C6Cl6 (space group P21/c) was studied in HSE06+D3, where its calculated electronic band gap equals 4.68 eV.
Within DD-RSH-CAM, C₁₂H₁₀Br₂CdN₂O₄ (space group P1̄) is found to have a calculated electronic band gap of 5.24 eV.
Within DD-PBE0, silver tin chloride (Ag₂SnCl₆) (space group R3̄) (biaxially strained by -2% in the (0001) plane) is found to have a calculated electronic band gap of 3.94 eV.
In4BAs3Sb2 (space group Cm) (+2% biaxial strain in the (001) plane) was studied in SG4, where its calculated electronic band gap equals 0.00 eV.
SrSi₄O₉ (space group P6̄c2) (constrained to the BaSi₄O₉ lattice) was studied in WC, where its calculated electronic band gap equals 4.26 eV.
intermetallic Zr₃Pd₄In₂ (space group P3̄m1) was studied in hybrid DFT (HSE06), where its calculated electronic band gap equals 0.00 eV.
intermetallic CuFeBi (space group P4/nmm) (uniaxially strained by -0.8% along [001]) was studied in HISS, where its calculated electronic band gap equals 0.00 eV.
Within DFT (r2SCAN), ordered GaP₀.₃₇₅Sb₀.₆₂₅ (space group P3m1) (constrained to the Ga₈As₃Sb₅ lattice) is found to have a calculated electronic band gap of 0.00 eV.